DFT results

alpha-N2SZr2, C(N) center, substituted fraction x = 1/12 | r2SCAN | substitution energy: 4.09 eV
Cu3Au-type Pt3Ti, Mn(Pt) center, substituted fraction x = 1/24 | MACE-MPA-0 (machine-learned potential) | substitution energy: 0.55 eV
monoclinic Al5Mo (C2/c), Au(Al) center (next to 10 Al and 2 Mo), substituted fraction x = 1/30 | r2SCAN+D3(BJ)-ATM | substitution energy: -0.29 eV
CGaTa2 MAX phase, Re(Ta) center, substituted fraction x = 1/16 | r2SCAN+SOC | substitution energy: 1.87 eV
orthorhombic Al3InN4 (Cmmm), Sc(In) center, substituted fraction x = 1/4 | PBEsol | substitution energy: -5.01 eV
Na4MgGe2Se6 (C2), Ca substituting for Na (site 4 of 4), 1 in 8 | PBEsol | substitution energy: -0.93 eV
orthorhombic Ga4P3Sb (Amm2), As(Sb) center, substituted fraction x = 1/4 | PBEsol | substitution energy: -0.87 eV
monoclinic Al6AsN3P2 (Pm), Te(As) center, substituted fraction x = 1/4 | PBEsol | substitution energy: 1.10 eV
MgZn3Te4 (Amm2), Au substituting for Zn (site 2 of 2), 1 in 12 | r2SCAN | substitution energy: 1.65 eV
Cs2Sr2AsBi (P4mm), Te substituting for Bi, 1 in 4 | vdW-DF-cx (remark: doubtful: it includes the strain energy of another functional's geometry) | substitution energy: -0.57 eV
ZnAlNO (Pmc21), As substituting for O, 1 in 8 | AM05 (remark: doubtful: it includes the strain energy of another functional's geometry) | substitution energy: 7.13 eV
α-Ta2C (P-3m1), Al substituting for Ta, 1 in 18 | r2SCAN | substitution energy: 1.78 eV
orthorhombic O3SiZn (Ibam), Fe(Si) center, substituted fraction x = 1/8 | PBEsol | substitution energy: 6.19 eV
high-temperature BaO3Si, Se(O) center (site 2 of 3), substituted fraction x = 1/24 | HSE06 | substitution energy: 3.41 eV
Hf3ZrTiN5 (R3m), Se substituting for N (site 2 of 5), 1 in 20 | vdW-DF3-opt1 (remark: doubtful: it includes the strain energy of another functional's geometry) | substitution energy: 5.47 eV
orthorhombic AlAs4In3 (Amm2), Pb(In) center (site 1 of 2), substituted fraction x = 1/12 | PBEsol+D3 (remark: doubtful: it includes the strain energy of another functional's geometry) | substitution energy: 1.17 eV